Simulation summary

crystal  symmetry  theory  result
Pt1 Ru1 Ti2  Cmcm  DFT (r2SCAN)  mean atomic volume 15 Å³ per atom
Al2 Ba1 Ge2 Li2  R-3m  DFT (r2SCAN)  mean atomic volume 21 Å³ per atom
As1 Co1 Te1  P2_13  DFT (r2SCAN)  heat of formation -0.2 eV/atom
Ni1 O6 Pt1 Sn1  P4_2nm  r2SCAN+U  maximum local spin magnetic moment μ_spin within a sphere 1.58 μB; relative energy of the lowest-lying non-altermagnetic spin structure (lowest altermagnet taken as zero) -21 meV per magnetic atom